PBEsol on HSE06 geometries run on rutile titanium dioxide, osmium at the titanium position, charge +2, spin 1, about C2h symmetry, nucleus: Ti with 6 O at 1.84 to 2.09 Å, 3.05 Å from the atom with the most spin, mean of 2 alike (remark: not checked against measurements) finished: quadrupole coupling eQVzz/h of ⁴⁷Ti = -12.3 MHz
r²SCAN run on pentatungsten trisilicide (space group I4/mcm), W5Si3 structure, under uniaxial tensile stress along [110] finished: true tensile stress (at 1% tensile strain) = 4.08 GPa, true tensile stress (at 2.5% tensile strain) = 9.55 GPa, true tensile stress (at 5% tensile strain) = 17.0 GPa, true tensile stress (at 7.5% tensile strain) = 22.3 GPa, true tensile stress (at 10% tensile strain) = 25.8 GPa
r²SCAN run on ZnMgO2 (space group Pmc21), erbium at the magnesium position, ordered phase of the alloy finished: Bader charge of the Er atom (defect charge +1) = 2.10 e
PBEsol on HSE06 geometries run on hafnon (hafnium silicate), aluminum at the silicon position next to titanium at the hafnium position, charge +1, spin 1, about C1 symmetry, nucleus: Ti with 8 O at 1.94 to 2.35 Å, part of the defect, 4.49 Å from the atom with the most spin (remark: transition-metal guests' couplings missed their lab check; much of the isotropic part may be the PAW potential's error; the orbital term is left out, and may be large) finished: isotropic ⁴⁷Ti hyperfine coupling a = 1.33 MHz
HSE06 (partly with r²SCAN force constants) + T-matrix and Boltzmann transport run on zincblende GeSi (space group F-43m), gold at the germanium position, modeled as ordered, q = +1 defects at 1E20/cm³, no phonon scattering by electrons or holes (remark: the same calculation in r2SCAN missed its lab check on dopants that give free carriers; rough, as its electronic state depends on the k-points; the real, disordered material conducts heat much less well; rough, as an atom is too loosely held to be harmonic; the force constants are rough) finished: lattice thermal conductivity at 300 K (with only the defect's mass change) = 48.8 W/(m K), lattice thermal conductivity at 300 K (with only the defect's force-constant change) = 23.1 W/(m K)
LAK on r²SCAN geometries run on amorphous 3:2:1 indium-gallium-zinc oxide, O atom (neighbours Ga at 1.88 Å (which has 4 O), Zn at 2.07 Å (4 O), In at 2.10 Å (4 O), Zn at 2.49 Å (5 O); 2.48 Å from the defect) at an O vacancy (charge +2; the missing O was bonded to 1 In, 1 Ga and 2 Zn; nearest metals In at 2.2 Å, Zn at 2.3 Å, Ga at 2.5 Å, Zn at 2.6 Å and In at 3.6 Å) (remark: such values missed their lab check; a learned potential made the glass; includes a lasting rearrangement of the glass) finished: quadrupole coupling C_Q of ¹⁷O = -4.51 MHz, field-gradient asymmetry η = 0.73
r²SCAN+rVV10//rev-vdW-DF2 run on the sublimation Na4(C8H6F6NO)4(s) → Na4(C8H6F6NO)4(g) (C8H6F6NO has SMILES C=CCN=C(C=C([O-])C(F)(F)F)C(F)(F)F), molecular crystal, space group P21/c, 4 formula units per primitive cell, an ordered model of a disordered crystal (remark: the same calculation in rev-vdW-DF2 missed its lab check on differences between like compounds) finished: static sublimation energy (no vibrations) = 209.5 kJ/mol, sublimation enthalpy at 298 K (estimated as the static energy minus 2RT) = 204.6 kJ/mol
PBEsol (partly with r²SCAN force constants) + T-matrix run on indium gallium zinc oxide (space group R3m), tin at the gallium position, ordered structure, +1 charge state (remark: not checked against measurements; the defect's scattering is probably a little low; a charged defect's resonance can depend on the cell's size; the real, disordered material conducts heat much less well) finished: lowest resonant phonon-scattering frequency (sharp or broad, from the scattering phase shifts) = 3.9 THz
r²SCAN run on amorphous 5:1:6 indium-gallium-zinc oxide, Zn atom (bonded to 4 O; 3.01 Å from the defect) at an O vacancy holding one H (charge -1; as H on metal; the missing O was bonded to 1 In and 2 Zn; nearest metals Zn at 1.9 Å, Zn at 2.0 Å, In at 2.4 Å, In at 2.7 Å and Zn at 2.8 Å) (remark: not checked against measurements; a learned potential made the glass; metals trap two of the electrons, and in HSE06 such forms are almost never as stable as charge +1; without the cell's charged background, about 0.2 eV higher per unit of positive charge; with the core hole its sign may differ) finished: initial-state Zn 1s binding-energy shift (relative to its element's mean in the defect-free film) = 0.30 eV, initial-state Zn 1s binding-energy shift (relative to the same atom without the defect) = 0.03 eV
r²SCAN run on Mg at an W site in a-W36Si14N50, averaged over sites (remark: not checked against measurements; a learned potential made the glass; the glass settled further at some sites) finished: substitution energy (against bulk Mg and bulk W) = -1.14 eV
r²SCAN run on cubic SrTiO3 (Pm-3m) containing 2.1×10²¹ cm⁻³ substitutional Ta on Ti sites (12.5% site fraction), neutral dopants on a regular lattice, r2SCAN cell of the dopant-free crystal, SOC off (remark: not checked against measurements; forms that distort the whole host were lower) finished: Fermi level above the conduction band edge (undoped host with as many electrons in jellium) = 0.227 eV
r²SCAN run on IrO2 (space group P42/mnm), P trapped at a vacancy of Ir, P next to 6 O, including the vacancy's formation, P taken from PH3 with release of H2, removed Ir referred to the pure element (remark: not checked against measurements) finished: solution energy (without zero-point energy) = -1.91 eV, solution energy (with zero-point energy) = -2.08 eV